With harmonic transition-state theory on rev-vdW-DF2, we obtain for the reaction HCN* → CH* + N* on Ru(0001) precovered with 5.9 N per nm² (1.02 nm² cell) (remark: this method missed its lab check on clean surfaces' barriers; the barrier may be too high, as the path starts above the reactants' lowest state; any barrier to entering the layer is left out) a log10 of the reaction probability per collision from the gas (300 °C, if the layer doesn't block it) of -3.6.

Calculations on a rutile (001) TiO₂/GeO₂ SL (1 and 1 cation planes in turn, stress-free, space group Cmmm, the ideal rutile cell's axes a ≤ b, single domain at 0 K and fixed strain) with r2SCAN+rVV10 with PBEsol's Born charges and ε∞ (remark: this method missed its lab check; undoped rutile TiO2 comes out much too soft) yield a lowest principal static permittivity of 22.4, a middle principal static permittivity of 35.3 and a highest principal static permittivity of 99.8.

With transition-state theory on ωB97M-V//r2SCAN+rVV10, we obtain for the reaction O-[C4H12NSi]* + AlMe3 → O-AlMe2* + [C4H12NSi]Me (AlMe3 = trimethylaluminium) at a full inhibitor layer of bis(dimethylamino)dimethylsilane (bound by SiMe2(NMe2)2 + H* → SiC4H12N* + C2H7N; 2.1 per nm²), less one molecule per cell, on amorphous SiO₂ with 4.1×10¹⁴ OH/cm² (10 Pa gas pressure, 1.45 nm² cell) (remark: not checked against measurements; one patch of a glass that a learned potential made; the reference layer relaxed to a lower form; the slab has a lower form; with estimated vibrations) a log10 of the net rate per site in s⁻¹, ignoring competing reactions (150 °C) of -12.2, a log10 of the net rate per site in s⁻¹, ignoring competing reactions (250 °C) of -9.7 and a log10 of the net rate per site in s⁻¹, ignoring competing reactions (350 °C) of -8.1.

Calculations on the ligand transfer O* + TiF4 → O-TiF3* + F*, which hands F to a top Zn atom (originally bonded to 3 O) on bare wurtzite ZnO(10-10) (1.34 nm² cell) with HSE06-D3(BJ)//r2SCAN+rVV10 (remark: not checked against measurements; the ligand ends on another atom) yield a reaction energy (from the separated reactants to the product) of -2.36 eV.

With ωB97M-V/C-PCM//B3LYP-D4, we obtain for the aqueous-phase attack of the OH⁻ ion that cleaves the Si–N bond of Si(NHSiH₃)(OH)₂-NHSiH₃ (a cluster representing silicon nitride) (explicit solvation by 3 further H2O, 1 mol dm⁻³ etchant, by an associative mechanism) (remark: this method missed its lab check) a Gibbs energy of the reactant complex relative to the separated reactants (25 °C) of -13.0 kJ/mol, a Gibbs energy of the first transition state relative to the separated reactants (Si-O forms, 25 °C) of 43.6 kJ/mol, a Gibbs energy of the first intermediate relative to the separated reactants (adduct, 25 °C) of 13.0 kJ/mol, a Gibbs energy of the second transition state relative to the separated reactants (H transfer, 25 °C) of 46.8 kJ/mol, a Gibbs energy of the second intermediate relative to the separated reactants (adduct, 25 °C) of 33.2 kJ/mol and a Gibbs energy of the third transition state relative to the separated reactants (Si-N breaks and H transfer, 25 °C) of 32.1 kJ/mol.

Calculations on gaseous CuCl(C2H4) (name: chloro(ethylene)copper) with ωB97M-V without VV10//ωB97X-D3(BJ) (remark: not checked against measurements) yield a mean static electronic polarizability of 9.44 Å³.

Calculations on interstitial O at the coincidence interface of NiAl(110) with bcc Ta(110) (most stable site, one solute atom per 0.70 nm², matched at 2:3 surface cells, rotated by 0°, Ta strained by 0.1% and 0.1%) with r²SCAN (remark: an idealized interface, with no sites tried inside the Ta) yield a shortest O-Ta distance from the solute of 2.07 Å and a Voronoi volume of the O solute of 10.8 Å³.

With PBEsol (partly with r2SCAN force constants) + T-matrix and Boltzmann transport, we obtain for substitutional P on the Ga site (P_Ga) in beta-Ga₂O₃ (tetrahedrally coordinated Ga site, charge state +2, free-carrier scattering neglected, defect concentration 1 × 10²⁰ cm⁻³) (remark: the same calculation in r2SCAN missed its lab check on dopants that give free carriers; the longest shear waves are probably too slow) a mean phonon-defect scattering rate from the mass change alone (1 THz) of 0.027 ns⁻¹.

With transition-state theory on rev-vdW-DF2//r2SCAN+rVV10, we obtain for the reaction Ru(EtCp)2 → C14H17Ru* + H* (by C-H scission; Ru(EtCp)2 = bis(ethylcyclopentadienyl)ruthenium) at a full inhibitor layer of butylphosphonic acid (bound by BuPO3H2 → PC4H10O3* + ½ H2; 5.9 per nm²) on bare (110) face of molybdenum (10 Pa gas pressure, 1.54 nm² cell) (remark: not checked against measurements; a surface atom is drawn up, over an unknown barrier; an inhibitor lifts off the surface, over an unknown barrier; from a constrained structure, not a true saddle; includes a rearrangement of the surface; its electronic state is in doubt; the final products' energy is unknown; the inhibitors move aside, over an unknown barrier; with estimated vibrations) a log10 of the net rate per site in s⁻¹, ignoring competing reactions (150 °C) of -103.4, a log10 of the net rate per site in s⁻¹, ignoring competing reactions (250 °C) of -83.9 and a log10 of the net rate per site in s⁻¹, ignoring competing reactions (350 °C) of -70.7.

Calculations on an O atom (bonded to 1 In and 2 Ga; 3.11 Å from the defect) (the lower in coupling of 2 such) at an O vacancy holding one H (charge -1; as H on metal; the missing O was bonded to 3 In and 1 Zn; nearest metals Zn at 1.6 Å, In at 1.9 Å, In at 2.4 Å, In at 2.4 Å and Ga at 3.5 Å) in amorphous-phase InGaZnO₄ with LAK on r2SCAN geometries (remark: such values missed their lab check; a learned potential made the glass; metals trap two of the electrons, and in HSE06 such forms are almost never as stable as charge +1) yield a quadrupole coupling C_Q of ¹⁷O of 4.73 MHz.

With HSE06 (relaxed in HSE06) + transition-state theory with r2SCAN prefactors, we obtain for hydrogen interstitial (H_i) in a-In-Ga-Zn-O with In:Ga:Zn = 10:1:1 (sample-averaged) (remark: a learned potential made the glass; the activation energy is too high, to judge by measurements) a log10 of the defect's diffusivity in cm²/s (at 100 °C, Fermi level at the conduction band minimum, with trapping at charge -1) of -20.2, a log10 of the defect's diffusivity in cm²/s (at 200 °C, Fermi level at the conduction band minimum, with trapping at charge -1) of -16.2, a log10 of the defect's diffusivity in cm²/s (at 300 °C, Fermi level at the conduction band minimum, with trapping at charge -1) of -13.5 and a log10 of the defect's diffusivity in cm²/s (at 400 °C, Fermi level at the conduction band minimum, with trapping at charge -1) of -11.6.

With HSE06 on r2SCAN geometries, we obtain for a Zn atom (neighbours O at 1.90, 1.94 and 2.00 Å; H at 1.69 Å; nearest metal Zn at 2.88 Å; 1.69 Å from the defect) at an O vacancy holding one H (charge +1; as H on metal; the missing O was bonded to 3 In and 1 Zn; nearest metals Zn at 1.9 Å, In at 2.2 Å, In at 2.6 Å, In at 2.7 Å and Zn at 2.7 Å) in amorphous In-Zn oxide (In:Zn = 1:1) (remark: such values missed their lab check; a learned potential made the glass) a quadrupole coupling C_Q of ⁶⁷Zn of 16.8 MHz and a field-gradient asymmetry η of 0.19.